First-principles data

Calculations on orthorhombic BaSrSnTiO6 (Pmm2, #25) with TPSS yield an E_f of -2.77 eV per atom.
Calculations on NaLiS2 (P63/mmc) with SevenNet-l3i5 (machine-learned potential) yield an E_f of -0.82 eV per atom.
Calculations on AsGaAl2N4 (P-42m) with SevenNet-l3i5 (machine-learned potential) yield an E_f of -0.52 eV per atom.
With PBE+D3(BJ), we obtain for monoclinic VWS4 (Cm, #8) an E_f of -0.97 eV per atom.
With DFT (PBE), we obtain for monoclinic HfWTi2O8 (Cm, #8) (remark: doubtful: it includes the strain energy of another functional's geometry) an E_f of -2.80 eV per atom.
With r2SCAN+D3(BJ), we obtain for orthorhombic Li4GeO4 (lithium orthogermanate) (Cmcm, #63) (remark: doubtful: it includes the strain energy of another functional's geometry) an E_f of -2.22 eV per atom.
With DFT (PBE), we obtain for tetragonal Tl2InSbS4 (P-42m, #111) an E_f of -0.23 eV per atom.
With rev-vdW-DF2, we obtain for rhombohedral Ge3BiGaTe6 (R3m, #160) an E_f of -0.13 eV per atom.